Computed values

r2SCAN gives ScTi5N4 in C2/m a rigidity modulus of 133 GPa, an E of 329 GPa, a lateral contraction ratio ν of 0.23, a crystallographic density D_x of 4.85 g/cm³, a bulk modulus under hydrostatic loading of 205 GPa and a universal elastic anisotropy (A_U) of 0.19.
HSE06 gives UO2Br in Cmcm a calculated electronic band gap of 2.97 eV.
r²SCAN+rVV10 predicts that ordered Cs₀.₅K₁.₅TlBr₃ in C2/m, monoclinic has a calculated electronic band gap of 4.03 eV.
r²SCAN+rVV10 predicts that Sn₂SbSe in P4mm, tetragonal has an intensity reflection coefficient at 450 nm of 65 %, an intensity reflection coefficient at 550 nm of 67 %, an intensity reflection coefficient at 633 nm of 70 % and an intensity reflection coefficient at 650 nm of 70 %.
r2SCAN gives Ti₈C₃Sb₂N₃ in P-3m1, trigonal a plasma energy of 3.80 eV, a root-mean-square Fermi velocity of 3.52 ×10⁵ m/s, a ρλ of 14.2 ×10⁻¹⁶ Ω m², an ω_p,min of 2.62 eV, a largest principal plasma frequency of 4.28 eV and a ρλ product along the best axis of 11.6 ×10⁻¹⁶ Ω m².
r2SCAN gives Y₃SeS₂ in P-3m1, trigonal an intensity reflection coefficient at 450 nm of 35 %, an intensity reflection coefficient at 550 nm of 70 %, an intensity reflection coefficient at 633 nm of 81 % and an intensity reflection coefficient at 650 nm of 82 %.
r2SCAN gives perovskite strontium germanate a distance to the convex hull of 84 meV/atom, a cohesive energy E_c of 5.28 eV/atom and a crystallographic density D_x of 6.29 g/cm³. In the lab, SrGeO3 (triclinic, P-1) shows a density of 4.47 g/cm³ (direct density measurement).
r2SCAN predicts that Mn₂Pd₃Pt₃ in Pmmm, orthorhombic has a Mn 3d partial density of states at the Fermi level per eV per Mn atom of 0.19, a Pd 4d partial density of states at the Fermi level per eV per Pd atom of 0.89 and a Pt 5d partial density of states at the Fermi level per eV per Pt atom of 0.94.
r2SCAN gives Mg₂Pd₃Cu₂ in C2/m, monoclinic an average Bader volume per Mg atom of 5.4 Å^3, an average Bader volume per Pd atom of 20.9 Å^3 and an average Bader volume per Cu atom of 13.7 Å^3.
r²SCAN+U+rVV10 gives MgMn₅Br₁₂ in C2/m, monoclinic an average Mg Bader charge of 1.71 e, an average Mn Bader charge of 1.35 e and an average Br Bader charge of -0.71 e.
r²SCAN+U gives Li₂NiSn₃O₈ in R-3m, rhombohedral an ab-plane hole mass of 12 m_0.
r²SCAN+U gives CaLa₂CoO₆ in P2₁/c, monoclinic an electric field gradient (EFG) V_zz at calcium nuclei of -0.40 ×10²¹ V/m², an EFG asymmetry parameter η at the Ca site of 0.79, a modulus of the calcium nuclear quadrupole coupling e²Qq/h of 0.390 MHz, a position of the highest-frequency peak in the calcium NQR spectrum of 0.078 MHz, an electric field gradient (EFG) V_zz at lanthanum nuclei of -11.8 ×10²¹ V/m² and an EFG asymmetry parameter η at the La site of 0.17.
r²SCAN + SOC gives ordered AgBSe₀.₅S₁.₅ in C2, monoclinic an E_g (r2SCAN+SOC) of 2.14 eV.
r2SCAN gives YTa₂Fe₂ in I4/mmm, tetragonal an absorptive part ε_2 of the interband dielectric function averaged from 800 to 2500 nm of 34.
r²SCAN+rVV10 gives Sr₄Sn₂Bi₅ in P2/m, monoclinic a plasma energy of 3.92 eV, a root-mean-square Fermi velocity of 6.84 ×10⁵ m/s, a ρλ of 23.5 ×10⁻¹⁶ Ω m², an ω_p,min of 3.38 eV, a largest principal plasma frequency of 4.43 eV and a ρλ product along the best axis of 21.7 ×10⁻¹⁶ Ω m².
r2SCAN predicts that Li₂BaPu₂O₇ in I4/mmm, tetragonal has an ab-plane hole mass of 4.5 m_0.
r2SCAN gives Er₄Rh₇Ge₆ in Im-3m, cubic an average Er Bader charge of 1.69 e, an average Rh Bader charge of -0.76 e and an average Ge Bader charge of -0.25 e.
r2SCAN gives Mg₅AuIn₂ in Pbam, orthorhombic a V/N of 21.2 Å3/atom.
r2SCAN predicts that Ba₄SrInGa₅ in P-6m2, hexagonal has a formation enthalpy of -0.52 eV/atom.
r2SCAN predicts that La₆PdAg₂ in Amm2, orthorhombic has a formation enthalpy of -0.28 eV/atom.
r²SCAN shifted to the HSE06 gap predicts that GdCdSbO in P4/nmm has an index of refraction at 589 nm for light polarized perpendicular to the c-axis of 3.83 and a refractive index n in the crystallographic c direction at λ = 589 nm of 3.87.
r²SCAN+U gives CuZnMo₂O₈ in P1, triclinic a V/N of 14.3 Å3/atom.
r²SCAN+rVV10 gives C₄H₁₀CdN₆OS₂ in P2/c, monoclinic an electron effective mass along [010] of 4.0 m_0, an electron effective mass along an axis tilted 13 degrees from [101] of 4.9 m_0 and an electron effective mass along an axis tilted 12 degrees from [10−1] of 25 m_0.
r²SCAN + SOC predicts that Ag₂Zn(CO₃)₂ in C2/m, monoclinic has a VB spin splitting of 0.00 meV, a linear-in-k valence-band spin-splitting parameter of 0.00 eV Å, a CB spin splitting of 0.00 meV and a spin-splitting coefficient α_CB of 0.00 eV Å.